Computed values

Formula	Space group	Case	Theory	Remark	Result
YMn3Al4O12	Im-3	-	PBEsol+SOC	not the ground state	net spin moment 0.6 μ_B/atom
La6Al7	R-3m	-	PET-OMAD-S (machine-learned potential)	-	heat of formation -0.4 eV atom⁻¹
VCo7	P-6m2	neutral missing Co atom (Va_Co) (site 1 of 3), supercell of 24 atoms, under vanadium-rich conditions	PET-OMat-S (machine-learned potential)	-	formation enthalpy 2.1 eV
Fe2TlSe2	I4/mmm	-	PBEsol	-	net spin moment 1.1 μ_B/atom